crystal  space group  method  remark  net spin moment [Bohr magnetons per atom]
Sr4Ti5P2O9  P4/mbm  DFT (r2SCAN)  the magnetic order is undecided  0.04
Sc2GeS  I41/amd  DFT (r2SCAN)  -  0.00
PdAs  Fm-3m  DFT (r2SCAN)  -  0.00
hafnon (HfSiO4)  -  r2SCAN+rVV10  -  0.00
InO  I4/mmm  DFT (PBEsol)  -  0.00
K2BeGeS4  I-42m  r2SCAN+rVV10  -  0.00
MoBeB  P-6m2  DFT (r2SCAN)  -  0.00
CsBa4Nb3O12  R-3m  DFT (r2SCAN)  -  0.00
SrCaInN  Pmmn  r2SCAN+rVV10  -  0.00
W2O2Cl3F  Cm  r2SCAN+rVV10  -  0.00
Li4Sr3Sb4  Immm  r2SCAN+rVV10  -  0.00
AcTh2  I4/mmm  DFT (PBEsol)  -  0.00
Sc2MgAu  Fm-3m  DFT (PBEsol)  -  0.00
ZrICl3  Pc  HSE06+D3  -  0.00
bartelkeite (PbFeGe3O7(OH)2·H2O)  -  r2SCAN+U  -  0.00
Na2MgHgSb2  P-4m2  DFT (r2SCAN)  -  0.00
CaSmCoO4  I4mm  DFT (r2SCAN)  4f moments left out  0.00
Li2VSbO6  R3  r2SCAN+rVV10  -  0.00
Li2IrSi  F-43m  hybrid DFT (HSE06)  -  0.00
SrZnSiTe4  I222  r2SCAN+rVV10  -  0.00
Ca2O  R-3m  DFT (r2SCAN)  -  0.00
SnGeSe2  Pmc21  r2SCAN+rVV10  -  0.00
Sc3SnN  Pm-3m  DFT (PBEsol)  -  0.00
Li2Ba4Cd3P6  Cmcm  r2SCAN+rVV10  -  0.00